[HISS] La₂FeAlO₆(100) surface (I4/m), 5.4 Å film (remark: not the ground state): calculated band gap Eg = 4.36 eV
[GGA-PBEsol] AlInGa3P5 (Cm): calculated band gap Eg = 1.44 eV
[HISS+SOC] Li4CaSb2 (R-3m), (11-20) surface, 9.3 Å film: calculated band gap Eg = 1.67 eV
[HISS] Cs2MoOBr5 (I4mm), (100) surface, 11.2 Å film: calculated band gap Eg = 3.28 eV
[HSE06 hybrid DFT] YAP (yttrium orthoaluminate), (001) facet, 10.3 Å film: calculated band gap Eg = 5.06 eV
[GGA-PBEsol] SrZnSb₂(100) surface (I4/mmm), 8.7 Å film: calculated band gap Eg = 0.00 eV
[HISS] KPrO₂ (R3̄m): calculated band gap Eg = 0.00 eV
[SOGGA] As₄O₂SeS₃ (Cm): calculated band gap Eg = 1.12 eV
[GGA-PBEsol] SrRhGa(101) surface (P4/nmm), 7.5 Å film: calculated band gap Eg = 0.00 eV
[HSE06 hybrid DFT] BaIn6Ga2 (P4/mmm): calculated band gap Eg = 0.00 eV
[HSE06 hybrid DFT] IrPt₄Pd₃(100) surface (I4/mmm), 3.9 Å film: calculated band gap Eg = 0.00 eV
[HSEsol] VCd₃Ga₃ (R3̄m): calculated band gap Eg = 0.00 eV
[HSE06 hybrid DFT] RbSeO₄F (P1̄): calculated band gap Eg = 5.29 eV
[PBEsol+DMFT] PdNi₃ (R3̄m): calculated band gap Eg = 0.00 eV
[HSEsol+SOC] CsHIF₇ (P1̄): calculated band gap Eg = 6.04 eV
[HSE06 hybrid DFT] HfZrTiSiO₈ (I4̄): calculated band gap Eg = 4.87 eV